DFT results

Crystal	Space group	Case	Theory	Remark	Result
(2×1)-reconstructed Si(100) surface with each dimer capped by one OH and one H and all OH on the same side of the row	-	band of the Hf-Cl stretch of Cl bonded to Hf (3 modes per cell) at the reacting site before the step O-H* + O-HfCl3* → (O)2HfCl2* + HCl (earlier: HfCl4 binds at O-H and loses Cl as HCl), lateral cell size 1.2 nm²	r2SCAN+rVV10	-	harmonic frequency ω of the band's lowest-frequency mode 349 cm-1; maximum harmonic wavenumber among the band's modes 375 cm-1; harmonic vibrational wavenumber for light polarised along the surface normal 370 cm-1; harmonic vibrational wavenumber for polarisation in the surface plane 364 cm-1
amorphous InGaZnO4	-	reaction Zn-O + H2 → Zn-H + H-O of one molecule with one Zn-O bond, at one 1.99 Å bond picked as typical, with the attacked Zn bonded to 4 O, and the leaving O to 3 Zn and 1 In at angles of 107°, 108° and 126° to the bond	r2SCAN+rVV10	a learned potential made the glass	ZPE correction to the energy of the reactant complex (relative to the isolated molecule and pristine glass) 0.18 eV
AlNi	Pm3̄m, no. 221	V randomly substituted for Al, starting from ferromagnetic order, with defects on 6% of aluminum positions, or 2.8 out of 100 sites in the crystal	DFT-PBEsol	-	calculated density 6.16 g cm⁻³; volumetric strain with respect to the ideal crystal with an equal number of sites (error bar of at least 0.5 percentage points) 0.5 %
a vacancy of O at the 180° domain wall on (010) in polar orthorhombic (Pca21) Hf0.5Zr0.5O2	-	with the tetragonal pattern kept and the polar layers in register, cations ordered in planes that alternate along c, at -2% biaxial strain across the polar axis, charge 0, defect at (0.25, 0.75, 0.25) of the non-polar parent's cell, 3-fold O site, one defect per 53 Å² of wall, wall moving with oxygen staying in its cation tetrahedron	r2SCAN+rVV10	not checked against measurements	barrier to the wall stepping through the defect in the more favorable direction 0.110 eV; barrier to the wall stepping through the defect in the less favourable direction 0.195 eV; maximum cumulative energy rise as the domain wall passes the defect, easier direction 0.255 eV; E_a for domain-wall motion past the defect (overall, hard direction) 0.293 eV; domain-wall propagation barrier in the absence of the defect, at equal wall area 0.115 eV
silicon dangling bond with two Si neighbors and one O neighbor, near the interface between Si(001) and HfO₂	-	0.4 Å into the Si from interface 1, the upper (001) face of Si against HfO2, total charge 0, reaction: Si-H + NH3 → Si-NH2 + H2	HISS	one path at one site in one model; not checked against measurements	IS energy vs. isolated neutral passivated site + NH₃(g) 0.35 eV; energy of the activated complex (ref. charge-neutral passivated site alone and free NH₃) 2.00 eV
zinc-blende GaAs	F-43m	Ga on As's site next to Ga on As's site, charge -2, atom: Ga with 4 Ga at 2.37 to 2.50 Å, part of the defect	PBEsol ΔSCF on r2SCAN geometries	such values missed their lab check, which had only other elements; one k-point can split like atoms by about 0.3 eV; less sure, as charge may have moved towards the hole	E_B(Ga 2p) − E_B(Ga 2p, perfect crystal) -1.48 eV
O vacancy near the interface of HfO2/SiO2 on Si(001) (model 2)	-	1.1 Å into the amorphous HfO2 from interface 3, the second interface of SiO2 with HfO2, at a site bonded to 2 Hf + 1 Si, Fermi level at the VBM of Si, against O2 molecules	DFT-r2SCAN	one site in one model; not checked against measurements	E^f (q = +1) 6.23 eV; E^f (q = 0) 5.66 eV
a-Si₂N₂O terminated by NH₂ (1.7 nm⁻²), OH (3.4 nm⁻²) and NH (3.4 nm⁻²)	-	O atom (in O2; bonded to O, and to Si of the surface) of reacted O3 (split into O2 (on Si) and H2NO (with NH2 from the slab, with no bond to the surface)), adsorbed at a surface density of 0.85 × 10¹⁴ per cm²	r2SCAN+rVV10	one small patch, and a learned potential made the glass; the surface is metastable, as it has a lower form; other products may be lower	oxygen–oxygen bond length 1.40 Å; bond length between adsorbate O and surface Si 1.68 Å; perpendicular height above the outermost heavy atom of the adsorbate-free substrate -0.1 Å